| formula | space group | system | functional | result |
|---|---|---|---|---|
| Kr | Fm-3m | external pressure of 4 GPa | r²SCAN | median optical transition energy 13.37 eV |
| SiO2 | P6322 | -2.4% uniaxial deformation along [11-20], cell otherwise fixed | TASK | median optical transition energy 17.22 eV |
| montroydite (HgO) | Pnma | -0.8% uniaxial strain along [010] | HSE06+BSE | median optical transition energy 5.475 eV |
| MgGeAs2 | I-42d | - | mBEEF | median optical transition energy 4.210 eV |
| Al5P2As3 | I-4m2 | at 4 GPa | mBJ | median optical transition energy 5.352 eV |
| HfSn2PtS8 | P3m1 | +3.6% biaxial strain in (0001), no Poisson relaxation | TM | median optical transition energy 4.183 eV |
| Sr8SnPbO12 | R-3 | +1% uniaxial strain along [11-20] | GGA-PBEsol | median optical transition energy 7.880 eV; E_strained − E_unstrained 0.432 meV atom⁻¹; uniaxial tensile stress (negative in compression) 0.988 GPa |
| Cu2CdSiTe4 | Ama2 | - | HSE | median optical transition energy 4.675 eV; relative energy E_rel (reference: I-42m ordering) 26.25 meV atom⁻¹ |
| TlGaCl6 | C2 | - | LDA | median optical transition energy 7.467 eV |
| Cd4Hf3SnO12 | P-1 | -1.5% uniaxial strain along [001] | GGA-PBEsol | median optical transition energy 7.459 eV; E_strained − E_unstrained 2.347 meV atom⁻¹; uniaxial tensile stress (negative in compression) -3.901 GPa |
| BaLu2PdO5 | P4/mbm | on the lattice of BaLa2PdO5 | r²SCAN | median optical transition energy 6.880 eV |
| cinnabar HgTe | - | -3.6% uniaxial deformation along [0001], cell otherwise fixed | GGA-PBEsol | median optical transition energy 2.148 eV; E_strained − E_unstrained 7.215 meV atom⁻¹; uniaxial tensile stress (negative in compression) -2.174 GPa |